Simulation summary

crystal	symmetry	theory	result
tetragonal RhPdGaAl	P4mm, #99	r²SCAN	nearest neighbours (Rh–Al) 2.57 Å; nearest neighbours (Rh–Ga) 2.61 Å; nearest neighbours (Pd–Al) 2.65 Å
Y3Co11B4	P6/mmm	r²SCAN	volume 11.8 Å³ per atom